First-principles data

| compound | system | method | remark | result |
|---|---|---|---|---|
| 4H-silicon carbide | Mg replacing Si adjacent to a missing C atom, 4H polytype, charge -2, on the C site with 4 Si at 1.88 to 1.90 Å and the Si site with 4 C at 1.88 to 1.89 Å, atom: Mg with 3 C at 2.10 to 2.16 Å, part of the defect | r²SCAN | the vacancy's electrons may be shared out unevenly | Mg Bader charge q (ground state) 1.57 e |
| an extra Mg atom in amorphous Ga2O3 | charge +2, mean over cells' lowest sites | r²SCAN | a learned potential made the glass | Mg Bader charge 1.77 e; total spin moment of the cell 0.0 μB |